Calculated properties

| Formula | Symmetry | Functional | Surface energy [J/m2] |
|---|---|---|---|
| (001) Cu3SiSe4 surface | I-42m | r2SCAN | 0.49 |
| (112) Ca3Pd4As4 surface | Pmmm | r2SCAN | 0.83 |